According to GGA-PBEsol, Cd$_{2}$ZnS$_{2}$Se [Imm2, #44] has a formation enthalpy of -0.6 eV/atom. At the GGA-PBE level, aluminum(III) oxide [R3m, #160] shows a computed energy band gap of 4.2 eV. Experiment gives Al2O3 (α (corundum), R-3c) a band gap of 9.0 eV (approximate value). At the optB88-vdW level, Mg$_{3}$SnZr$_{2}$O$_{9}$ [Cmmm, #65] (under 12 GPa pressure) shows an electron effective mass of 0.36 m_e. According to PBE+U, EuGeSi$_{3}$O$_{9}$ [P-6c2, #188] has a volume of 13 Å³ per atom. At the MACE-MPA-0 (machine-learned potential) level, Cu$_{2}$InScO$_{4}$ [P-3m1, #164] (remark: without LO-TO splitting) shows a highest-frequency Γ mode without LO–TO splitting of 679 cm⁻¹. According to GGA-PBE, Li$_{2}$NaBi [Fm-3m, #225] has a computed minimum vertical band gap of 0.408 eV. According to SCAN, VWSi2 [Pmmm] has a formation enthalpy of -0.1 eV/atom. At the rev-vdW-DF2 level, SnGeSb$_{4}$Te$_{8}$ [P2/m, #10] shows an a of 7.520 Å, a lattice constant b of 4.326 Å, a unit-cell parameter c of 13.95 Å, a mass per unit volume of 6.318 g cm⁻³, a mean distance to the closest neighbouring atom of 3.032 Å and a conventional unit cell angle β of 100.3 °. At the DFT-LDA level, Sn3GeO8 [Pmmm] (-0.5% biaxial strain in the (001) plane) shows an electron effective mass of 0.17 m_e. According to GGA-PBEsol, Pb$_{2}$FeNbO$_{6}$ [Pmm2, #25] (ferromagnetic configuration) has an a of 3.918 Å, a lattice constant b of 8.076 Å, a unit-cell parameter c of 4.002 Å, a mass per unit volume of 8.644 g cm⁻³ and a mean distance to the closest neighbouring atom of 2.042 Å. Measurements on PbNb0.5Fe0.5O3 (alloy, rhombohedral perovskite, R3m) find a density of 8.47 g/cm³ (ceramic, 298 K, X-ray density, X-ray diffraction). At the GGA-PBE level, NiAl$_{4}$ [C2/m, #12] (under 15 GPa pressure) shows an electronic DOS in a window of about ±0.2 eV centered on the Fermi energy of 0.341 states/eV per atom. According to GGA-PBEsol, a free-standing 2D crystal of gallium monotelluride has a reciprocal of the direction-averaged inverse hole effective mass of 0.322 m_e.